Calculated properties

- SrMg2P2O8 (space group P-3): HSE formation energy -2.90 eV per atom
- Sc3VO4Br4 (space group Fmm2): r2SCAN+D3(BJ)-ATM volume 19.8 Å³ per atom
- Y2HfGa5 (space group I4mm): DFT-LDA volume 18.7 Å³ per atom
- InGa2PSb2 (space group P3m1), at the lattice parameters of InGa2PAs2: DFT-LDA density of states within about 0.2 eV of the Fermi level 0.128 states/eV per atom
- Al2NP (space group P-4m2): PBEsol+D4 mean electron effective mass 0.33 electron masses
- MgIn2HfO6 (space group R3): r2SCAN+D3(BJ) hole mass (harmonic mean over directions) 2.605 m_e, highest zone-centre vibration of the computed cell 676.4 cm⁻¹
- ordered CdBe2S2.5Se0.5 (space group R3m): GGA-PBEsol hole mass (harmonic mean over directions) 0.698 m_e, shear modulus (Hill average) 36.66 GPa, Young's modulus (Hill average) 94.67 GPa, elastic constant C11 117.7 GPa, elastic constant C12 45.95 GPa
- Si2N2O (space group Cmc2_1), biaxially strained by -4.5% in the (010) plane: B3PW91 theoretical band gap 7.73 eV
- ordered Cd0.25Mg0.5Zn0.25Se0.25Te0.75 (space group Amm2): HSE theoretical band gap 1.57 eV
- Zr2CoIr3In2 (space group C222), +1% biaxial strain in the (010) plane: GGA-PBEsol density of states within about 0.2 eV of the Fermi level 0.343 states/eV per atom, energy relative to the unstrained cell 2.601 meV/atom, mean in-plane stress, positive in tension 2.259 GPa
- InGa2NPAs (space group P1): HSE theoretical band gap 0.00 eV
- SrPbCl4 (space group R-3m), superlattice with a 2 + 2 repeat: DFT-LDA formation energy -2.19 eV per atom
- La3YO8 (space group Cm): HSE volume 14.7 Å³ per atom
- L12 Ni3Sn, biaxially strained by +1.5% in the (001) plane: OFR2 density of states within about 0.2 eV of the Fermi level 0.673 states/eV per atom, mean Fermi velocity 1.495 10⁵ m/s, energy relative to the unstrained cell 4.106 meV/atom, mean in-plane stress, positive in tension 3.752 GPa
- YBi3O4Se2 (space group Amm2), biaxially strained by +0.5% in the (001) plane: r2SCAN+rVV10 theoretical band gap 1.81 eV
- ZrSnSe2Te2 (space group P3m1): HSE (remark: doubtful: it includes the strain energy of another functional's geometry) formation energy -0.76 eV per atom